First-principles data

At the OFR2 level, PdNi5 in P-6m2 shows a DOS within ~0.2 eV of EF of 1.931 states/eV per atom, a spin polarization near EF of -81.65 % and a largest local magnetic moment (spin contribution) of 0.732 μB.
At the DFT-PBEsol level, TaRu3In2 in P4/mmm shows an atomic volume of 15.9 Å³/atom.